Relaxed structures from a DFT study of the etch step *Ga + *NH2 + HF(g) → *Ga-F + NH3(g) (HF turning NH2 into NH3; once the site has reacted with 1 HF) on GaN(10-10), with one NH2 on each top Ga and one H on each top N

They can include metastable forms, forms that only their symmetry keeps from distorting, and reference structures, such as a clean host or a free molecule. Many lattices were held, and may come from another functional. Learned potentials proposed many of the starting structures, and made any amorphous part.

A slab (2 F, 48 Ga, 35 H and 59 N atoms), relaxed in r2SCAN+rVV10 with the first 72 atoms held:
144
Lattice="10.8451 0 0 -4.9375 9.0948 0 0 0 30" pbc="T T F"
H 2.153 0.94 6
H 4.947 2.454 6.001
H 7.739 3.969 6
H -0.313 5.485 6.001
H 2.476 7.003 6
H 5.271 8.517 6.001
H 4.32 0.944 6.148
H 7.113 2.458 6.148
H -0.94 3.975 6.149
H 1.854 5.49 6.149
H 4.644 7.007 6.148
H -3.407 8.523 6.148
N 1.445 0.383 6.471
N 4.237 1.899 6.471
N 7.03 3.414 6.471
N -1.023 4.93 6.472
N 1.769 6.446 6.472
N 4.561 7.962 6.471
H 8.385 1.216 7.479
H 0.332 2.733 7.479
H 3.125 4.248 7.479
H 5.918 5.764 7.479
H -2.135 7.279 7.479
H 0.656 8.796 7.479
Ga 1.394 0.711 8.309
Ga 4.186 2.227 8.309
Ga 6.979 3.743 8.309
Ga -1.074 5.258 8.309
Ga 1.718 6.775 8.31
Ga 4.51 8.29 8.309
N 8.537 0.934 8.448
N 0.484 2.45 8.448
N 3.276 3.966 8.448
N 6.068 5.481 8.448
N -1.985 6.997 8.448
N 0.807 8.513 8.448
Ga 6.809 0.778 9.312
N 3.084 0.95 9.274
Ga -1.244 2.294 9.312
N 5.876 2.466 9.274
Ga 1.548 3.81 9.312
N 8.668 3.982 9.274
Ga 4.341 5.326 9.312
N 0.615 5.498 9.275
Ga -3.712 6.841 9.312
N 3.407 7.013 9.274
Ga -0.92 8.357 9.312
N 6.199 8.529 9.274
N 7.122 0.198 11.127
Ga 2.79 1.514 11.105
N -0.93 1.714 11.127
Ga 5.582 3.03 11.106
N 1.862 3.23 11.127
Ga 8.374 4.546 11.106
N 4.654 4.745 11.127
Ga 0.321 6.062 11.106
N -3.399 6.261 11.127
Ga 3.113 7.577 11.106
N -0.607 7.777 11.128
Ga 5.905 9.093 11.105
Ga 5.421 0.001 12.048
N 1.697 0.198 12.031
Ga 8.213 1.517 12.047
N 4.489 1.714 12.031
Ga 0.16 3.033 12.048
N 7.282 3.229 12.032
Ga 2.952 4.549 12.048
N -0.771 4.745 12.031
Ga 5.745 6.064 12.048
N 2.021 6.261 12.031
Ga -2.309 7.58 12.048
N 4.813 7.777 12.031
Ga 4.203 2.291 13.842
Ga 1.393 0.755 13.863
N 8.513 0.949 13.878
N 0.466 2.472 13.879
Ga 6.974 3.792 13.865
N 3.26 3.997 13.878
Ga -1.08 5.311 13.865
N 6.056 5.511 13.891
Ga 1.712 6.834 13.867
N -2.007 7.023 13.888
Ga 4.5 8.326 13.859
N 0.771 8.537 13.894
N 3.113 0.96 14.742
Ga 6.812 0.755 14.815
Ga 9.605 2.272 14.796
N 5.886 2.476 14.794
Ga 1.544 3.82 14.785
N 8.677 3.98 14.777
Ga 4.355 5.312 14.82
N 0.614 5.526 14.79
N 3.411 7.02 14.801
N 6.212 8.515 14.781
Ga -3.68 6.805 14.851
Ga -0.926 8.324 14.853
Ga 2.897 1.691 16.477
N 7.108 0.194 16.641
N 9.904 1.693 16.625
Ga 5.583 3.064 16.622
N 1.871 3.267 16.606
Ga 8.38 4.522 16.61
N 4.66 4.763 16.647
Ga 0.29 6.067 16.628
Ga 3.081 7.586 16.63
Ga 5.773 9.076 16.55
N -3.368 6.24 16.689
N -0.678 7.778 16.714
F 1.675 0.387 17.121
N 4.499 1.677 17.491
N 7.293 3.189 17.497
N -0.731 4.645 17.456
N 2.016 6.23 17.514
N 4.818 7.733 17.507
Ga 8.222 1.476 17.629
Ga 0.205 2.959 17.594
Ga 2.982 4.532 17.622
Ga 0.494 9.056 17.629
Ga 5.793 6.035 17.657
Ga -2.227 7.297 17.895
H 4.232 2.103 18.399
H 7.077 3.544 18.437
H -0.954 5 18.41
H 1.802 6.605 18.448
H 4.655 8.119 18.446
F -3.569 8.043 18.947
N 3.408 3.744 19.271
N 0.941 8.431 19.35
N 8.582 0.867 19.369
N 0.387 2.366 19.358
N 6.084 5.296 19.377
N -1.433 6.46 19.409
H 1.127 1.69 19.522
H 9.501 1.249 19.626
H -0.474 6.78 19.55
H 1.886 8.717 19.607
H 4.253 4.119 19.693
H 7.025 5.556 19.672
H 7.932 1.26 20.046
H 2.67 3.702 19.963
H 0.449 3.089 20.065
H 5.491 5.759 20.063
H 0.322 8.738 20.093
H -1.951 6.758 20.231

A slab (2 F, 48 Ga, 35 H and 59 N atoms), relaxed in r2SCAN+rVV10 with the first 72 atoms held:
144
Lattice="10.8451 0 0 -4.9375 9.0948 0 0 0 30" pbc="T T F"
H 2.153 0.94 6
H 4.947 2.454 6.001
H 7.739 3.969 6
H -0.313 5.485 6.001
H 2.476 7.002 6
H 5.27 8.517 6.001
H 4.32 0.944 6.148
H 7.113 2.458 6.148
H -0.94 3.975 6.149
H 1.854 5.49 6.149
H 4.644 7.007 6.148
H -3.407 8.523 6.148
N 1.445 0.383 6.471
N 4.237 1.899 6.471
N 7.03 3.414 6.471
N -1.023 4.93 6.472
N 1.769 6.446 6.472
N 4.561 7.962 6.471
H 8.385 1.216 7.479
H 0.332 2.733 7.479
H 3.125 4.248 7.479
H 5.918 5.764 7.479
H -2.136 7.279 7.479
H 0.656 8.796 7.479
Ga 1.394 0.711 8.309
Ga 4.186 2.227 8.309
Ga 6.978 3.742 8.309
Ga -1.074 5.258 8.31
Ga 1.718 6.775 8.31
Ga 4.51 8.29 8.309
N 8.537 0.934 8.448
N 0.484 2.45 8.448
N 3.276 3.966 8.448
N 6.068 5.481 8.448
N -1.985 6.997 8.448
N 0.807 8.513 8.448
Ga 6.809 0.778 9.312
N 3.084 0.95 9.274
Ga -1.244 2.294 9.312
N 5.876 2.466 9.274
Ga 1.548 3.81 9.312
N 8.668 3.982 9.274
Ga 4.341 5.326 9.312
N 0.615 5.498 9.275
Ga -3.712 6.842 9.312
N 3.407 7.013 9.274
Ga -0.92 8.357 9.312
N 6.199 8.529 9.274
N 7.122 0.198 11.128
Ga 2.79 1.514 11.105
N -0.93 1.714 11.127
Ga 5.582 3.03 11.106
N 1.862 3.23 11.127
Ga 8.374 4.546 11.106
N 4.654 4.746 11.127
Ga 0.321 6.062 11.106
N -3.399 6.261 11.127
Ga 3.113 7.577 11.106
N -0.607 7.777 11.128
Ga 5.905 9.093 11.105
Ga 5.421 0.001 12.048
N 1.697 0.198 12.031
Ga 8.213 1.517 12.047
N 4.49 1.714 12.031
Ga 0.16 3.033 12.048
N 7.282 3.229 12.032
Ga 2.952 4.549 12.048
N -0.771 4.745 12.031
Ga 5.744 6.064 12.048
N 2.021 6.261 12.031
Ga -2.309 7.58 12.048
N 4.813 7.777 12.031
Ga 4.201 2.29 13.844
Ga 1.396 0.756 13.862
N 8.512 0.948 13.878
N 0.467 2.471 13.88
Ga 6.974 3.792 13.866
N 3.258 3.996 13.878
Ga -1.079 5.309 13.864
N 6.055 5.51 13.889
Ga 1.711 6.833 13.866
N -2.004 7.023 13.886
Ga 4.5 8.326 13.857
N 0.769 8.536 13.895
Ga 6.809 0.757 14.813
N 3.113 0.96 14.752
Ga 9.604 2.272 14.792
N 5.884 2.476 14.797
Ga 1.544 3.818 14.789
N 8.679 3.979 14.774
Ga 4.354 5.311 14.819
N 0.615 5.524 14.789
Ga -3.677 6.801 14.847
N 3.411 7.021 14.797
N 6.216 8.513 14.776
Ga -0.928 8.321 14.857
Ga 2.891 1.686 16.488
Ga 5.778 9.068 16.542
N 7.101 0.199 16.642
N 9.905 1.684 16.621
Ga 5.583 3.067 16.625
N 1.869 3.263 16.611
Ga 8.385 4.52 16.611
N 4.65 4.758 16.645
Ga 0.284 6.063 16.628
Ga 3.077 7.592 16.622
N -3.371 6.236 16.678
N -0.685 7.778 16.719
F 1.681 0.366 17.153
N 4.491 1.69 17.507
N 7.296 3.186 17.495
N -0.726 4.632 17.46
N 2.01 6.248 17.504
N 4.817 7.729 17.491
Ga 8.219 1.481 17.614
Ga 0.203 2.948 17.596
Ga 2.968 4.545 17.625
Ga 0.486 9.059 17.631
Ga 5.787 6.024 17.653
Ga -2.245 7.278 17.901
H 4.277 2.102 18.429
H 7.12 3.613 18.42
H -0.935 5.038 18.408
H 1.797 6.602 18.445
H 4.656 8.092 18.438
F -3.644 7.956 18.953
N 0.666 2.37 19.32
N 3.294 3.849 19.341
N 6.137 5.248 19.321
N 8.573 0.859 19.36
H 0.841 1.375 19.432
N -1.382 6.462 19.377
N 0.914 8.489 19.373
H 9.523 1.115 19.622
H 2.457 3.316 19.609
H -0.491 6.911 19.596
H 1.871 8.742 19.616
H 5.386 4.665 19.677
H 3.409 4.571 20.047
H 6.387 5.933 20.025
H 7.976 1.301 20.056
H 0.086 2.691 20.086
H 0.311 8.862 20.101
H -1.973 6.525 20.199

A slab (2 F, 48 Ga, 35 H and 59 N atoms), relaxed in r2SCAN+rVV10 with the first 72 atoms held:
144
Lattice="10.8451 0 0 -4.9375 9.0948 0 0 0 30" pbc="T T F"
H 2.153 0.94 6
H 4.947 2.454 6.001
H 7.739 3.969 6
H -0.313 5.485 6.001
H 2.476 7.003 6
H 5.271 8.517 6.001
H 4.32 0.944 6.148
H 7.113 2.458 6.148
H -0.94 3.975 6.149
H 1.854 5.49 6.149
H 4.644 7.007 6.148
H -3.407 8.523 6.148
N 1.445 0.383 6.471
N 4.237 1.899 6.471
N 7.03 3.414 6.471
N -1.023 4.93 6.472
N 1.769 6.446 6.472
N 4.561 7.962 6.471
H 8.385 1.216 7.479
H 0.332 2.733 7.479
H 3.125 4.248 7.479
H 5.918 5.764 7.479
H -2.135 7.279 7.479
H 0.656 8.796 7.479
Ga 1.394 0.711 8.309
Ga 4.186 2.227 8.309
Ga 6.979 3.743 8.309
Ga -1.074 5.258 8.309
Ga 1.718 6.775 8.31
Ga 4.51 8.29 8.309
N 8.537 0.934 8.448
N 0.484 2.45 8.448
N 3.276 3.966 8.448
N 6.068 5.481 8.448
N -1.985 6.997 8.448
N 0.807 8.513 8.448
Ga 6.809 0.778 9.312
N 3.084 0.95 9.274
Ga -1.244 2.294 9.312
N 5.876 2.466 9.274
Ga 1.548 3.81 9.312
N 8.668 3.982 9.274
Ga 4.341 5.326 9.312
N 0.615 5.498 9.275
Ga -3.712 6.841 9.312
N 3.407 7.013 9.274
Ga -0.92 8.357 9.312
N 6.199 8.529 9.274
N 7.122 0.198 11.127
Ga 2.79 1.514 11.105
N -0.93 1.714 11.127
Ga 5.582 3.03 11.106
N 1.862 3.23 11.127
Ga 8.374 4.546 11.106
N 4.654 4.745 11.127
Ga 0.321 6.062 11.106
N -3.399 6.261 11.127
Ga 3.113 7.577 11.106
N -0.607 7.777 11.128
Ga 5.905 9.093 11.105
Ga 5.421 0.001 12.048
N 1.697 0.198 12.031
Ga 8.213 1.517 12.047
N 4.489 1.714 12.031
Ga 0.16 3.033 12.048
N 7.282 3.229 12.032
Ga 2.952 4.549 12.048
N -0.771 4.745 12.031
Ga 5.745 6.064 12.048
N 2.021 6.261 12.031
Ga -2.309 7.58 12.048
N 4.813 7.777 12.031
Ga 4.486 8.331 13.843
Ga 1.397 0.757 13.862
N 8.509 0.958 13.877
Ga 4.201 2.279 13.859
N 0.465 2.47 13.878
Ga 6.972 3.799 13.867
N 3.266 3.988 13.877
Ga -1.074 5.314 13.865
N 6.059 5.519 13.894
Ga 1.716 6.828 13.865
N -2.003 7.025 13.888
N 0.779 8.535 13.89
N 6.196 8.521 14.74
Ga 6.811 0.756 14.821
N 3.11 0.945 14.78
Ga 9.593 2.298 14.783
N 5.89 2.476 14.799
Ga 1.562 3.79 14.794
N 8.668 4.008 14.789
Ga 4.356 5.311 14.814
N 0.635 5.5 14.777
N 3.414 7.022 14.795
Ga -3.682 6.827 14.853
Ga -0.91 8.312 14.851
Ga 10.641 0.003 16.475
Ga 2.879 1.617 16.549
N 7.104 0.202 16.648
N 9.879 1.723 16.604
Ga 5.597 3.061 16.626
N 1.882 3.225 16.624
Ga -2.457 4.575 16.626
N 4.665 4.753 16.638
Ga 0.34 6.046 16.608
Ga 3.086 7.596 16.625
N -3.363 6.32 16.713
N -0.606 7.739 16.689
F 1.556 0.314 17.121
N 4.527 1.686 17.504
N 7.313 3.216 17.513
N -0.708 4.658 17.454
N 2.051 6.228 17.497
N 4.84 7.75 17.491
Ga 8.215 1.484 17.621
Ga 0.197 2.954 17.593
Ga 2.984 4.515 17.625
Ga 5.77 6.034 17.628
Ga 0.483 9.039 17.66
Ga -2.114 7.358 17.894
H 4.292 2.036 18.443
H 7.114 3.601 18.447
H -0.884 5.036 18.408
H 1.87 6.6 18.439
H 4.63 8.207 18.399
F -2.002 8.891 18.946
N 8.642 0.696 19.27
N 6.05 5.312 19.347
N 0.593 2.481 19.358
N 3.297 3.878 19.365
N -1.851 6.237 19.409
N 0.947 8.391 19.379
H 0.756 1.493 19.524
H -2.642 5.607 19.548
H 2.474 3.317 19.622
H 5.296 4.674 19.6
H 7.867 0.19 19.69
H 0.211 7.751 19.677
H 9.078 1.29 19.963
H 3.323 4.636 20.044
H 5.826 0.049 20.063
H -0.05 2.824 20.063
H 6.129 5.994 20.094
H -1.818 6.832 20.232

A slab (2 F, 48 Ga, 35 H and 59 N atoms), relaxed in r2SCAN+rVV10 with the first 72 atoms held:
144
Lattice="10.8451 0 0 -4.9375 9.0948 0 0 0 30" pbc="T T F"
H 2.153 0.94 6
H 4.947 2.454 6.001
H 7.739 3.969 6
H -0.313 5.485 6.001
H 2.476 7.003 6
H 5.271 8.517 6.001
H 4.32 0.944 6.148
H 7.113 2.458 6.148
H -0.94 3.975 6.149
H 1.854 5.49 6.149
H 4.644 7.007 6.148
H -3.407 8.523 6.148
N 1.445 0.383 6.471
N 4.237 1.899 6.471
N 7.03 3.414 6.471
N -1.023 4.93 6.472
N 1.769 6.446 6.472
N 4.561 7.962 6.471
H 8.385 1.216 7.479
H 0.332 2.733 7.479
H 3.125 4.248 7.479
H 5.918 5.764 7.479
H -2.135 7.279 7.479
H 0.656 8.796 7.479
Ga 1.394 0.711 8.309
Ga 4.186 2.227 8.309
Ga 6.979 3.743 8.309
Ga -1.074 5.258 8.309
Ga 1.718 6.775 8.31
Ga 4.51 8.29 8.309
N 8.537 0.934 8.448
N 0.484 2.45 8.448
N 3.276 3.966 8.448
N 6.068 5.481 8.448
N -1.985 6.997 8.448
N 0.807 8.513 8.448
Ga 6.809 0.778 9.312
N 3.084 0.95 9.274
Ga -1.244 2.294 9.312
N 5.876 2.466 9.274
Ga 1.548 3.81 9.312
N 8.668 3.982 9.274
Ga 4.341 5.326 9.312
N 0.615 5.498 9.275
Ga -3.712 6.841 9.312
N 3.407 7.013 9.274
Ga -0.92 8.357 9.312
N 6.199 8.529 9.274
N 7.122 0.198 11.127
Ga 2.79 1.514 11.105
N -0.93 1.714 11.127
Ga 5.582 3.03 11.106
N 1.862 3.23 11.127
Ga 8.374 4.546 11.106
N 4.654 4.745 11.127
Ga 0.321 6.062 11.106
N -3.399 6.261 11.127
Ga 3.113 7.577 11.106
N -0.607 7.777 11.128
Ga 5.905 9.093 11.105
Ga 5.421 0.001 12.048
N 1.697 0.198 12.031
Ga 8.213 1.517 12.047
N 4.489 1.714 12.031
Ga 0.16 3.033 12.048
N 7.282 3.229 12.032
Ga 2.952 4.549 12.048
N -0.771 4.745 12.031
Ga 5.745 6.064 12.048
N 2.021 6.261 12.031
Ga -2.309 7.58 12.048
N 4.813 7.777 12.031
Ga 4.208 2.293 13.835
Ga 1.377 0.742 13.883
N 8.522 0.953 13.88
N 0.46 2.463 13.878
Ga 6.981 3.794 13.864
N 3.253 3.987 13.881
Ga -1.084 5.304 13.866
N 6.049 5.512 13.886
Ga 1.718 6.82 13.858
N -2.015 7.022 13.886
Ga 4.52 8.336 13.892
N 0.794 8.531 13.874
N 3.124 0.965 14.723
Ga 6.826 0.751 14.806
Ga 9.614 2.261 14.819
N 5.896 2.468 14.782
Ga 1.544 3.781 14.796
N 8.679 3.98 14.787
Ga 4.346 5.303 14.812
N 0.626 5.492 14.774
Ga 7.125 6.843 14.824
N 3.407 7.009 14.788
Ga -0.902 8.333 14.79
N 6.194 8.557 14.887
Ga 2.907 1.661 16.475
N 7.123 0.193 16.634
Ga 5.588 3.035 16.607
N 1.833 3.208 16.646
Ga 8.349 4.53 16.604
N 4.648 4.718 16.629
Ga 0.342 6.047 16.595
N 7.438 6.25 16.645
Ga 3.061 7.562 16.61
N -0.562 7.756 16.612
N -0.942 1.737 16.66
Ga 10.743 0.013 16.803
F 1.989 0.035 16.988
N 4.508 1.66 17.48
N 7.285 3.193 17.507
N -0.785 4.745 17.473
N 2.027 6.188 17.514
N 4.75 7.65 17.493
Ga 8.221 1.482 17.641
Ga 2.983 4.485 17.641
Ga 5.753 5.992 17.616
Ga -2.168 7.376 17.571
Ga 0.517 9.053 17.615
Ga 0.156 3.005 17.673
H 4.243 2.097 18.387
H 7.051 3.58 18.434
H -0.938 5.052 18.438
H 1.795 6.544 18.45
H 4.59 7.972 18.452
F 0.383 0.304 18.653
N 3.412 3.682 19.273
N 6.186 5.366 19.339
N 8.474 0.85 19.394
N -2.116 7.209 19.409
N 0.85 8.424 19.356
N 0.474 3.012 19.517
H 9.469 0.85 19.608
H 7.081 5.766 19.628
H 1.813 8.67 19.604
H 0.602 2.061 19.848
H 4.168 4.106 19.796
H -1.197 7.437 19.779
H 2.579 3.578 19.851
H -2.806 7.8 19.864
H -0.303 3.405 20.041
H 8.017 1.426 20.095
H 5.521 5.647 20.054
H 0.269 8.881 20.054

A slab (2 F, 48 Ga, 38 H and 60 N atoms), relaxed in r2SCAN+rVV10 with the first 72 atoms held:
148
Lattice="10.8451 0 0 -4.9375 9.0948 0 0 0 30" pbc="T T F"
H 2.153 0.94 6
H 4.947 2.454 6.001
H 7.739 3.969 6
H -0.313 5.485 6.001
H 2.476 7.003 6
H 5.271 8.517 6.001
H 4.32 0.944 6.148
H 7.113 2.458 6.148
H -0.94 3.975 6.149
H 1.854 5.49 6.149
H 4.644 7.007 6.148
H -3.407 8.523 6.148
N 1.445 0.383 6.471
N 4.237 1.899 6.471
N 7.03 3.414 6.471
N -1.023 4.93 6.472
N 1.769 6.446 6.472
N 4.561 7.962 6.471
H 8.385 1.216 7.479
H 0.332 2.733 7.479
H 3.125 4.248 7.479
H 5.918 5.764 7.479
H -2.135 7.279 7.479
H 0.656 8.796 7.479
Ga 1.394 0.711 8.309
Ga 4.186 2.227 8.309
Ga 6.979 3.743 8.309
Ga -1.074 5.258 8.309
Ga 1.718 6.775 8.31
Ga 4.51 8.29 8.309
N 8.537 0.934 8.448
N 0.484 2.45 8.448
N 3.276 3.966 8.448
N 6.068 5.481 8.448
N -1.985 6.997 8.448
N 0.807 8.513 8.448
Ga 6.809 0.778 9.312
N 3.084 0.95 9.274
Ga -1.244 2.294 9.312
N 5.876 2.466 9.274
Ga 1.548 3.81 9.312
N 8.668 3.982 9.274
Ga 4.341 5.326 9.312
N 0.615 5.498 9.275
Ga -3.712 6.841 9.312
N 3.407 7.013 9.274
Ga -0.92 8.357 9.312
N 6.199 8.529 9.274
N 7.122 0.198 11.127
Ga 2.79 1.514 11.105
N -0.93 1.714 11.127
Ga 5.582 3.03 11.106
N 1.862 3.23 11.127
Ga 8.374 4.546 11.106
N 4.654 4.745 11.127
Ga 0.321 6.062 11.106
N -3.399 6.261 11.127
Ga 3.113 7.577 11.106
N -0.607 7.777 11.128
Ga 5.905 9.093 11.105
Ga 5.421 0.001 12.048
N 1.697 0.198 12.031
Ga 8.213 1.517 12.047
N 4.489 1.714 12.031
Ga 0.16 3.033 12.048
N 7.282 3.229 12.032
Ga 2.952 4.549 12.048
N -0.771 4.745 12.031
Ga 5.745 6.064 12.048
N 2.021 6.261 12.031
Ga -2.309 7.58 12.048
N 4.813 7.777 12.031
Ga 4.484 8.331 13.836
Ga 1.419 0.772 13.892
N 8.525 0.96 13.877
Ga 4.171 2.262 13.894
N 0.474 2.476 13.884
Ga 6.98 3.79 13.852
N 3.258 3.984 13.887
Ga -1.069 5.316 13.864
N 6.048 5.5 13.876
Ga 1.712 6.823 13.861
N -2.003 7.034 13.886
N 0.778 8.538 13.882
N 6.188 8.522 14.738
Ga 6.82 0.762 14.795
Ga -1.228 2.287 14.791
N 5.898 2.473 14.753
Ga 1.576 3.77 14.835
N -2.163 3.989 14.776
Ga 4.355 5.293 14.819
N 0.638 5.488 14.775
Ga 7.135 6.817 14.791
N 3.42 7.006 14.778
Ga -0.931 8.38 14.818
N 3.071 0.993 14.916
Ga 5.727 9.078 16.486
N 7.167 0.182 16.602
N -0.899 1.727 16.643
Ga 5.622 3.051 16.575
Ga 8.343 4.541 16.595
Ga 0.349 6.094 16.572
N 7.418 6.24 16.617
Ga 3.11 7.574 16.597
N -0.589 7.787 16.623
N 1.855 3.249 16.701
N 4.663 4.74 16.655
Ga 2.848 1.613 16.886
F -3.286 9.004 17.11
N -0.78 4.786 17.436
N 4.654 1.679 17.47
N 7.33 3.189 17.463
N 2.036 6.247 17.485
N 4.833 7.748 17.498
Ga 8.231 1.48 17.604
Ga 0.153 3.064 17.621
Ga -2.176 7.309 17.57
Ga 0.568 9.046 17.593
Ga 2.992 4.556 17.673
Ga 5.76 6.018 17.664
H 4.777 2.054 18.442
H 6.991 3.357 18.432
H -0.926 5.061 18.411
H 1.786 6.621 18.411
H 4.59 8.144 18.417
N 2.431 1.294 19.005
H 2.765 0.377 19.329
N 8.556 0.822 19.337
H 1.448 1.355 19.296
N 0.9 8.332 19.31
N -2.071 7.396 19.399
H 2.885 2.055 19.52
N 0.142 2.768 19.487
N 3.129 4.131 19.491
N 6.21 5.723 19.452
F 5.691 2.9 19.582
H 1.859 8.566 19.574
H 9.463 1.136 19.68
H 4.078 3.807 19.722
H 6.062 4.741 19.713
H -2.766 6.781 19.828
H -1.138 7.222 19.76
H -0.709 3.124 19.915
H 0.926 3.263 19.914
H 7.866 1.205 19.984
H 0.325 8.776 20.022
H 2.945 4.942 20.075
H 5.625 6.272 20.076

A slab (2 F, 48 Ga, 38 H and 60 N atoms), relaxed in r2SCAN+rVV10 with the first 72 atoms held:
148
Lattice="10.8451 0 0 -4.9375 9.0948 0 0 0 30" pbc="T T F"
H 2.153 0.94 6
H 4.947 2.454 6.001
H 7.739 3.969 6
H -0.313 5.485 6.001
H 2.476 7.003 6
H 5.271 8.517 6.001
H 4.32 0.944 6.148
H 7.113 2.458 6.148
H -0.94 3.975 6.149
H 1.854 5.49 6.149
H 4.644 7.007 6.148
H -3.407 8.523 6.148
N 1.445 0.383 6.471
N 4.237 1.899 6.471
N 7.03 3.414 6.471
N -1.023 4.93 6.472
N 1.769 6.446 6.472
N 4.561 7.962 6.471
H 8.385 1.216 7.479
H 0.332 2.733 7.479
H 3.125 4.248 7.479
H 5.918 5.764 7.479
H -2.135 7.279 7.479
H 0.656 8.796 7.479
Ga 1.394 0.711 8.309
Ga 4.186 2.227 8.309
Ga 6.979 3.743 8.309
Ga -1.074 5.258 8.309
Ga 1.718 6.775 8.31
Ga 4.51 8.29 8.309
N 8.537 0.934 8.448
N 0.484 2.45 8.448
N 3.276 3.966 8.448
N 6.068 5.481 8.448
N -1.985 6.997 8.448
N 0.807 8.513 8.448
Ga 6.809 0.778 9.312
N 3.084 0.95 9.274
Ga -1.244 2.294 9.312
N 5.876 2.466 9.274
Ga 1.548 3.81 9.312
N 8.668 3.982 9.274
Ga 4.341 5.326 9.312
N 0.615 5.498 9.275
Ga -3.712 6.841 9.312
N 3.407 7.013 9.274
Ga -0.92 8.357 9.312
N 6.199 8.529 9.274
N 7.122 0.198 11.127
Ga 2.79 1.514 11.105
N -0.93 1.714 11.127
Ga 5.582 3.03 11.106
N 1.862 3.23 11.127
Ga 8.374 4.546 11.106
N 4.654 4.745 11.127
Ga 0.321 6.062 11.106
N -3.399 6.261 11.127
Ga 3.113 7.577 11.106
N -0.607 7.777 11.128
Ga 5.905 9.093 11.105
Ga 5.421 0.001 12.048
N 1.697 0.198 12.031
Ga 8.213 1.517 12.047
N 4.489 1.714 12.031
Ga 0.16 3.033 12.048
N 7.282 3.229 12.032
Ga 2.952 4.549 12.048
N -0.771 4.745 12.031
Ga 5.745 6.064 12.048
N 2.021 6.261 12.031
Ga -2.309 7.58 12.048
N 4.813 7.777 12.031
Ga 6.983 3.798 13.844
Ga 1.403 0.752 13.916
N 8.525 0.953 13.871
Ga 4.179 2.266 13.878
N 0.473 2.465 13.881
N 3.254 3.978 13.882
Ga -1.072 5.316 13.856
N 6.05 5.508 13.88
Ga 1.71 6.82 13.851
N -2.008 7.035 13.89
Ga 4.514 8.337 13.866
N 0.782 8.535 13.879
N 5.91 2.47 14.748
N -2.157 3.978 14.748
Ga 6.829 0.754 14.788
Ga -1.224 2.265 14.795
Ga 1.568 3.753 14.829
Ga 4.344 5.296 14.793
N 0.639 5.477 14.76
Ga 7.121 6.849 14.801
N 3.411 7.003 14.757
Ga -0.924 8.376 14.808
N 6.175 8.551 14.846
N 3.098 0.997 14.883
Ga 5.631 3.06 16.547
Ga 8.366 4.528 16.549
N 7.164 0.19 16.608
N -0.938 1.748 16.643
N 4.644 4.711 16.623
Ga 0.351 6.071 16.553
N 7.428 6.217 16.61
Ga 3.08 7.561 16.566
N -0.566 7.775 16.614
Ga 10.703 0.005 16.733
N 1.841 3.21 16.698
Ga 2.873 1.591 16.819
F -3.097 8.951 16.962
N -0.778 4.77 17.42
N 4.683 1.694 17.461
N 7.319 3.215 17.472
N 2.024 6.225 17.464
Ga -2.155 7.284 17.545
N 4.763 7.632 17.458
Ga 8.226 1.493 17.622
Ga 2.97 4.529 17.625
Ga 5.755 5.977 17.586
Ga 0.575 9.031 17.592
Ga 0.134 3.036 17.66
H 4.574 2.047 18.413
H 7.153 3.61 18.403
H -0.95 5.088 18.376
H 1.796 6.592 18.398
H 4.608 7.958 18.414
F 0.131 0.337 18.697
N 2.534 1.234 18.965
H 1.55 0.998 19.132
H 3.031 0.407 19.299
N 6.185 5.427 19.345
N 0.885 8.359 19.325
N 8.331 0.939 19.417
N 3.238 4.071 19.44
N -1.995 7.251 19.383
H 2.82 2.051 19.507
N 0.291 3.103 19.541
H 1.79 8.735 19.631
H 9.308 0.835 19.676
H 5.561 4.696 19.679
H -1.038 7.092 19.686
H 2.296 3.909 19.816
H -2.612 6.581 19.83
H -0.436 3.69 19.941
H 0.179 2.197 19.982
H 3.605 4.865 19.959
H 6.106 6.184 20.021
H 0.207 8.654 20.022
H 7.916 1.609 20.059
